KVN2 (space group I-42d) was studied in PBE, where its theoretical band gap Eg equals 0.81 eV.
Cu5Be2I9 (space group No. 1) was studied in HSE06, where its theoretical band gap Eg equals 3.57 eV.
RbBe4As3 (space group No. 123) was studied in HSE06, where its theoretical band gap Eg equals 1.05 eV.
Within r²SCAN+U, LaCrTeO6 (space group P312) is found to have a theoretical band gap Eg of 3.01 eV.
Within r²SCAN+U, Li2ZnV3O8 (space group No. 146) is found to have a theoretical band gap Eg of 1.29 eV.
Within HSE06, Cs2OsO4Cl2 (space group No. 81) is found to have a theoretical band gap Eg of 1.89 eV.
Mn2Co2RhSb (space group No. 164) was studied in r²SCAN, where its theoretical band gap Eg equals 0.00 eV.
RbNaH2S2 (space group I4/m) was studied in HSE06, where its theoretical band gap Eg equals 4.35 eV.
Within HSE06, W3Se2Br12 (space group No. 12) is found to have a theoretical band gap Eg of 1.35 eV.
Lu3AlO6 (space group Cmc21) was studied in HSE06, where its theoretical band gap Eg equals 5.75 eV.
Within r²SCAN, Cs4Sn3I2Br10 (space group No. 12) is found to have a theoretical band gap Eg of 0.64 eV.
YbSbO4 (space group Pnc2) was studied in HSE06, where its theoretical band gap Eg equals 4.18 eV.
Within HSE06, RbPt2S3 (space group No. 166) is found to have a theoretical band gap Eg of 2.15 eV.
CsNiWBr6 (space group No. 216) was studied in HSE06, where its theoretical band gap Eg equals 0.57 eV.
Within HSE06, Ho4MgS7 (space group Cm) (remark: 4f levels left out) is found to have a theoretical band gap Eg of 1.78 eV.
Within HSE06, potassium tetraiodozincate (space group No. 4) is found to have a theoretical band gap Eg of 4.31 eV.
InAl3O3N2 (space group No. 186) was studied in r²SCAN, where its theoretical band gap Eg equals 2.75 eV.
Within r²SCANh, PZT 50/50 (space group No. 107) is found to have a theoretical band gap Eg of 3.36 eV.
Within r²SCAN, spinel CuZr2S4 is found to have a theoretical band gap Eg of 0.00 eV.
potassium orthovanadate (space group No. 121) was studied in HSE06, where its theoretical band gap Eg equals 5.47 eV.
ZrTiNi (space group No. 63) was studied in r²SCAN, where its theoretical band gap Eg equals 0.00 eV.
Within PBE, BaHgTe (space group P4/nmm) is found to have a theoretical band gap Eg of 0.67 eV.
AcNi2Sn2 (space group No. 11) was studied in PBEsol, where its theoretical band gap Eg equals 0.00 eV.
Li2NpSi2 (space group I4/mmm) was studied in PBE, where its theoretical band gap Eg equals 0.00 eV.